Calculated properties

crystal, case, theory, remark, result
a free-standing (010) film of 6 cation layers cut from non-polar orthorhombic (Pbcn) ZrO2, "indexed on a 5.0 × 5.6 × 5.2 Å cell, bare", HSE06 on r2SCAN+rVV10 geometries, not checked against measurements; the Pbcn crystal isn't quite a minimum; it may have no barrier to the lower form; only metastable, surface energy γ (mean of both faces) 2.43 J/m²; E_rel (reference: bulk monoclinic P21/c) 770.9 meV per cation
free-standing (001) slab of tetragonal (P42/nmc) HfO₂ with 8 cation layers, "indexed on a 3.6 × 3.6 × 5.2 Å cell, with 2 × (O replaced by 2 F) on each face per 25 Å² cell", LDA on r2SCAN+rVV10 geometries, not checked against measurements; it may have no barrier to the lower form; only metastable, "surface energy γ (mean of both faces, relative to the crystal and free HF and H2O at 0 K) -0.95 J/m²; total energy referenced to the monoclinic (P21/c) bulk crystal and isolated HF and H₂O at T = 0 K -73.8 meV per cation; substitution energy per O replaced with 2 F, relative to the clean slab, with HF as reactant and H₂O as by-product (negative if exothermic) -2.146 eV"
a free-standing (001) film of 6 cation layers cut from antipolar orthorhombic (Pbca) Hf0.5Zr0.5O2, "indexed on a 10.0 × 5.2 × 5.1 Å cell, Hf and Zr in alternate planes, at +1.5% biaxial strain, bare", LDA on r2SCAN+rVV10 geometries, not checked against measurements; it may have no barrier to the lower form; only metastable, "surface energy γ (mean of both faces, relative to the equally strained crystal) 1.94 J/m²; relative energy (unstrained monoclinic P21/c bulk taken as zero) 617.5 meV per cation; magnitude of the vacuum-level step across the film 0.00 eV"
"a free-standing (111) film of 5 cation layers cut from cubic (fluorite, Fm-3m) CeO2", "in-plane lattice relaxed, with areas as cut, bare", r2SCAN+rVV10, not checked against measurements, surface energy γ (mean of both faces) 0.99 J/m²; excess energy over bulk cubic fluorite (Fm-3m) 316.8 meV per cation; magnitude of the vacuum-level step across the film 0.01 eV